- Ru4Ge3Si (space group R3), biaxially strained by -0.5% in the (0001) plane: DFT-PBE strain along the (0001) plane normal 0.300 %
- NbFeP (space group F-43m): DFT-PBEsol mean atomic volume 13.9 Å³/atom
- skippenite (Bi2Se2Te) (space group R-3m): rVV10 density 7.326 g/cm^3, average nearest-neighbor distance ⟨dNN⟩ 3.004 Å, lattice constant a 4.329 Å, c-axis lattice parameter 29.47 Å, mean Bi-site bond distance (CN = 6) 3.114 Å [measured: density 7.94 g/cm³ (tetradymite structure, from X-ray cell), a = 4.218, c = 29.24 Å (tetradymite type)]
- WMoSe2Te2 (space group P-6m2), +2.25% uniaxial strain along [1-100], other dimensions held: rVV10 min. optical phonon freq. at Γ (imag. as negative) 19.96 1/cm